DFT results

rhombohedral ScGaAl2Se6 in R3
functional: PBEsol
hole effective mass (harmonic mean over directions): 0.779 m_0

monoclinic hafnium oxide, uniaxial strain ∥ [100]: +1.5%
functional: PBE
mean lateral strain ε_lat: -0.396 %